First-principles data

DFT-r2SCAN gives Si: the Si(001) surface with 1 C, 2 Ge and 1 H added, structure 34aa2a an energy relative to the starting structure of -0.74 eV.